DFT results

Calculations on Mn3Pt5 (space group Cmmm) with DFT (r2SCAN) yield a μ0M of 0.42 T and a spin polarization ratio at the Fermi level of -18 %.
With DFT (r2SCAN), we obtain for V6Mn5Si (space group Immm) a μ0M of 0.048 T and a spin polarization ratio at the Fermi level of 16 %.
With r2SCAN+U, we obtain for FeCrF6 (space group R-3) a μ0M of 0.24 T.
Calculations on Rb3Ag2CrF9 (space group P-3m1) with r2SCAN+U yield a μ0M of 0.19 T and a spin polarization ratio at the Fermi level of -100 %.